{"formula": "AlSeCl", "sg": "P-1", "xc": "rVV10", "volume per atom [Å^3/atom]": 26.3}
{"formula": "MgSnPSb", "sg": "I212121", "xc": "DFT (PBEsol)", "volume per atom [Å^3/atom]": 29.1}
{"formula": "Hg5Zn2Se7", "sg": "I-4m2", "xc": "PET-OMat-S (machine-learned potential)", "volume per atom [Å^3/atom]": 28.6}
{"formula": "TiIrZnAl", "sg": "F-43m", "case": "-1% uniaxial strain along [111]", "xc": "DFT (PBEsol)", "volume per atom [Å^3/atom]": 14.1}